DFT results

| Compound | Symmetry | Case | Theory | Remark | Result |
|---|---|---|---|---|---|
| Ag2 F14 Zn1 Zr2 | C2/m, No. 12 | (1 0 0) facet, terminated by AgF3 over Zr | r2SCAN | - | empty surface state depth below E_C 0.33 eV; isotropic surface stress f (tensile positive) 0.0 N/m |
| ordered AlSb0.5As0.5 | I-42d, No. 122 | Ni(Al) center | r²SCAN+rVV10 with HSE06 band edges | - | number of unpaired electrons (q = +1) 0.00; number of unpaired electrons (q = 0) 3; number of unpaired electrons (q = -1) 2; number of unpaired electrons (q = -2) 1 |
| La7GaBi2N2 | I4/mmm | (103) surface, ending in La over N, La, Bi, La and La | r²SCAN+rVV10 | - | workfunction 2.63 eV |
| zinc-blende CdTe | F-43m, No. 216 | V(Te)–V(Te) pair | HSE06 | - | E_bind for V(Te)²⁺ + V(Te)²⁺ -> (V(Te)–V(Te))⁴⁺ (positive = bound) -1.11 eV; E_bind for V(Te)⁰ + V(Te)²⁺ -> (V(Te)–V(Te))²⁺ (positive = bound) 0.42 eV; E_bind for V(Te)⁰ + V(Te)⁰ -> (V(Te)–V(Te))⁰ (positive = bound) 0.48 eV |
| Sb2 Sn1 Te4 | R-3m, No. 166 | (0001) facet, terminated by Te over Sb, from the bulk band edges | r²SCAN+rVV10 | - | electron affinity 4.27 eV |
| ordered Mg0.75Zn0.25Se | P-43m, No. 215 | F(Se) center | r²SCAN+rVV10 with HSE06 band edges | further charges may be stable | zero-phonon energy for hole capture at a centre of charge -1 2.60 eV; lattice relaxation energy for hole capture by the -1 charge state 1.05 eV; average phonon energy for hole capture in charge state -1 24 meV; Huang–Rhys factor S (lower bound, hole capture, q = -1) 43.3; classical energy barrier for hole capture by multiphonon emission at charge -1 0.57 eV; luminescence band maximum for radiative capture of a hole by the defect with charge -1 1.55 eV |
| Hf3 N2 O3 | Cm, No. 8 | N(O) center, site 2a at 0.11 0 0.18 | r²SCAN with HSE06 band edges | further charges may be stable | no-phonon line energy for electron trapping by the defect in charge state 0 4.02 eV; Franck–Condon shift for electron capture at charge 0 0.85 eV; average phonon energy for electron capture in charge state 0 50 meV; S (Huang–Rhys, lower bound) for e⁻ capture at q = 0 16.9; classical energy barrier to non-radiative electron capture by the defect in charge state 0 2.96 eV; E_em (radiative e⁻ capture, initial charge 0) 3.17 eV |
| AgIn2PSe2 | No. 119 | Sm incorporated on the Ag sublattice | HSE06 | further charges may be stable; 4f levels left out | E(+/2+) - E_VBM 0.82 eV; E_CBM - E(+/2+) 0.04 eV; E(0/+) - E_VBM 0.85 eV; E_CBM - E(0/+) 0.01 eV |
| F6 Na2 Th1 | P321, No. 150 | (10-11) facet, terminated by a half layer of F over F and NaF, from the bulk band edges | r2SCAN | - | ionization potential 9.82 eV |
| FeNb4S8 | P63/mmc | (10-11) surface, ending in half a plane of Fe over 2 S, 2 S and 4 Nb | r2SCAN | - | workfunction 5.47 eV |
| Y0.967Ru0.033N | Fm-3m, No. 225 | random mixed crystal | r2SCAN | - | enthalpy of mixing 3.0 meV/atom; solid-solution interaction parameter W 0.186 eV per shared site; total spin moment per atom 0.02 μB per atom; crystal density 5.93 g/cm³; deviation from Vegard's law, (V − V_Vegard)/V_Vegard -0.2 % |
| Er1 F1 Mo1 O4 | P21/c, No. 14 | F(O) center, site 4e at 0.31 0.22 0.29 | r²SCAN with HSE06 band edges | further charges may be stable; 4f levels left out | E(0/+) - E_VBM 3.87 eV; E_CBM - E(0/+) 1.37 eV |
| Ba1 Cu1 Sc1 Se1 Te2 | Cmcm, No. 63 | F(Se) center, in the growth that favours it most | r²SCAN+rVV10 with HSE06 band edges | further charges may be stable | defect formation energy with E_F halfway between the VBM and CBM 1.72 eV |
| Pt0.952Hf0.048Se2 | P-3m1, No. 164 | random mixed crystal | r²SCAN+rVV10 | - | enthalpy of mixing 13.2 meV/atom; solid-solution interaction parameter W 0.872 eV per shared site; crystal density 8.95 g/cm³; deviation from Vegard's law, (V − V_Vegard)/V_Vegard 2.0 % |
| Cr1 Nb4 S8 | P63/mmc, No. 194 | - | r2SCAN | - | Cr–S nearest-neighbor distance 2.42 Å; Nb–S nearest-neighbor distance 2.45 Å |
| CaPtSi | P21/c | (001) surface, ending in Si over Ca | r2SCAN | - | workfunction 3.78 eV |
| ZnAlON | Pmc21 | S on N's site | HSE06 | - | E(0/+) - E_VBM 3.40 eV; E_CBM - E(0/+) 0.05 eV |
| S6 Sc5 | C2/m, No. 12 | (0 0 1) facet, terminated by a half layer of Sc over 3 S | r2SCAN | - | out-of-plane displacement of outer scandium atoms (positive away from the slab centre) -0.48 Å |
| YB4 | P4/mbm | (221) surface, ending in half a plane of B over Y | r2SCAN | - | surface formation energy 2.06 J/m^2 |
| LiNbO2 | R3m | N on O's site, site 3a at 0 0 0.59, in the growth that favours it most | r²SCAN with HSE06 band edges | - | defect formation energy with E_F halfway between the VBM and CBM 0.08 eV |
| skutterudite CoAs3 | - | V(Co) center, in the growth that favours it most | r²SCAN with HSE06 band edges | further charges may be stable | formation energy in the -2 charge state with the Fermi level at the valence band maximum 2.27 eV |
| ordered ZnTe0.25Se0.75 | P-43m, No. 215 | Se(Zn) center | r²SCAN+rVV10 with HSE06 band edges | further charges may be stable | emission FWHM at 300 K for hole capture in charge state -2 0.28 eV |
| Hf1 O4 Si1 | I41/amd, No. 141 | Si(Hf)–Ti(Hf) pair | HSE06 | - | E(3-/2-) - E_VBM 5.85 eV; E_CBM - E(3-/2-) 1.39 eV |
| Ca0.492Mg0.508O | Fm-3m, No. 225 | random mixed crystal | r2SCAN | - | cell volume per atom 11.6 A^3/atom |